DFT results

A Ga atom (bonded to 5 O; 2.45 Å from the defect) at interstitial H (charge +1; as a hydroxyl; nearest metals Ga at 2.3 Å, Ga at 2.5 Å, In at 2.8 Å, Ga at 2.8 Å and In at 3.3 Å) in amorphous indium-gallium oxide (1:5 In:Ga) was studied in HSE06 on r²SCAN geometries (remark: such values missed their lab check; a learned potential made the glass; includes a lasting rearrangement of the glass), where its gallium-71 quadrupolar coupling C_Q equals 19.2 MHz.

Within r²SCAN, a Ga atom (bonded to 4 O; 3.91 Å from the defect) at an O vacancy holding one H (charge -1; as H on metal; the missing O was bonded to 3 Ga; nearest metals Ga at 1.7 Å, Ga at 1.7 Å, Ga at 2.0 Å, Ga at 3.3 Å and Ga at 3.3 Å) in Ga₂O₃ in the amorphous phase (remark: such values missed their lab check; a learned potential made the glass; metals trap two of the electrons; the sign means little, as η is near 1) is found to have a gallium-71 quadrupolar coupling C_Q of 14.1 MHz and an EFG tensor asymmetry of 0.97.